Simulation summary

Within ωB97M-V//ωB97X-D3(BJ), the gas-phase dissociation GeF(NH2)3 → Ge(NH2)3 + F (remark: not checked against measurements) is found to have a BDE(0 K) of 5.61 eV.

Within B2GP-PLYP-D3(BJ)//ωB97X-D3(BJ), the gas-phase dissociation ZnMe(NCO) → Zn(NCO) + CH3 (remark: not checked against measurements) is found to have a BDE(0 K) of 3.25 eV.

Within r²SCAN-D4//ωB97X-D3(BJ), the gas-phase dissociation La(OMe) → La + OCH3 (remark: not checked against measurements; an atom's spin-orbit lowering may be too small) is found to have a BDE(0 K) of 4.66 eV.

Within B2GP-PLYP-D3(BJ)//ωB97X-D3(BJ), the unimolecular gas-phase decomposition of Rh(C2H4) to Rh + C2H4 (remark: not checked against measurements; a ground state's spin is unsure; an atom's spin-orbit lowering may be too small) is found to have a BDE(0 K) of 1.87 eV.

the loss of OH from ReO(OH) to give ReO in the gas phase was studied in ωB97M-V//ωB97X-D3(BJ) (remark: not checked against measurements; a ground state's spin is unsure; lacks the spin-orbit correction), where its BDE(0 K) equals 5.06 eV.

the gas-phase dissociation GeF2(OH)2 → GeF(OH)2 + F was studied in B2GP-PLYP-D3(BJ)//ωB97X-D3(BJ) (remark: not checked against measurements), where its BDE(0 K) equals 5.41 eV.

Within ωB97M-V//ωB97X-D3(BJ), the gas-phase dissociation GaMe2(NCO) → GaMe2 + NCO (remark: not checked against measurements) is found to have a BDE(0 K) of 4.66 eV.

Within B2GP-PLYP-D3(BJ)//ωB97X-D3(BJ), bond breaking in a free NbO molecule to give neutral Nb and O atoms (remark: not checked against measurements) is found to have a BDE(0 K) of 7.80 eV.

the unimolecular decomposition of COS(g) to CS(g) and O(g) was studied in CCSD(T)//ωB97X-D3(BJ) (remark: not checked against measurements), where its BDE(0 K) equals 6.82 eV.

Within PBE0-D3(BJ)//ωB97X-D3(BJ), the gas-phase dissociation SiCl2(OSiMe3) → SiCl2 + OSiMe3 (remark: not checked against measurements) is found to have a BDE(0 K) of 3.90 eV.

Within PBE0-D3(BJ)//ωB97X-D3(BJ), the gas-phase dissociation Si(iPr)F2 → SiF2 + iPr (remark: not checked against measurements) is found to have a BDE(0 K) of 1.58 eV.

the gas-phase dissociation BH3(OMe2) → BH3 + Me2O was studied in ωB97M-V//ωB97X-D3(BJ) (remark: not checked against measurements), where its BDE(0 K) equals 0.78 eV.

Within ωB97M-V//ωB97X-D3(BJ), the gas-phase dissociation SiMe2(OEt)2 → SiMe2(OEt) + OEt (remark: not checked against measurements; a structure keeps a stray imaginary mode) is found to have a BDE(0 K) of 5.20 eV.

Within PBE0-D3(BJ)//ωB97X-D3(BJ), the gas-phase dissociation SnH2(tBu) → SnH2 + tBu (remark: not checked against measurements) is found to have a BDE(0 K) of 1.29 eV.

the loss of N2 from AgCl(N2) to give AgCl in the gas phase was studied in ωB97M-V//ωB97X-D3(BJ) (remark: not checked against measurements), where its BDE(0 K) equals 0.45 eV.

the gas-phase dissociation SnMe4 → SnMe3 + CH3 was studied in r²SCAN-D4//ωB97X-D3(BJ) (remark: not checked against measurements), where its BDE(0 K) equals 2.70 eV.

Within B2GP-PLYP-D3(BJ)//ωB97X-D3(BJ), the gas-phase dissociation nBuOH → nPr + CH2OH (parent molecule: 1-butanol) (remark: not checked against measurements) is found to have a BDE(0 K) of 3.52 eV.

Within B2GP-PLYP-D3(BJ)//ωB97X-D3(BJ), the gas-phase dissociation SnH2Ph → SnHPh + H (remark: not checked against measurements) is found to have a BDE(0 K) of 1.78 eV.

the gas-phase dissociation GeH2Me → GeH2 + CH3 was studied in r²SCAN-D4//ωB97X-D3(BJ) (remark: not checked against measurements), where its BDE(0 K) equals 2.19 eV.

the unimolecular decomposition of RhOI2(g) to RhOI(g) and I(g) was studied in CCSD(T)//ωB97X-D3(BJ) (remark: not checked against measurements; some of this molecule's thresholds have a large triples correction), where its BDE(0 K) equals 2.03 eV.

Within r²SCAN-D4//ωB97X-D3(BJ), the gas-phase dissociation SnMe(SiH3) → Sn(SiH3) + CH3 (remark: not checked against measurements) is found to have a BDE(0 K) of 2.07 eV.

Within PBE0-D3(BJ)//ωB97X-D3(BJ), the loss of SH from AlH(SH) to give AlH in the gas phase (remark: not checked against measurements) is found to have a BDE(0 K) of 2.77 eV.

the unimolecular decomposition of SbCl2I(g) to SbCl2(g) and I(g) was studied in r²SCAN-D4//ωB97X-D3(BJ) (remark: not checked against measurements), where its BDE(0 K) equals 2.16 eV.

the unimolecular decomposition of CH2FCN(g) to CH2CN(g) and F(g) (parent molecule: fluoroacetonitrile) was studied in B2GP-PLYP-D3(BJ)//ωB97X-D3(BJ) (remark: not checked against measurements), where its BDE(0 K) equals 4.15 eV.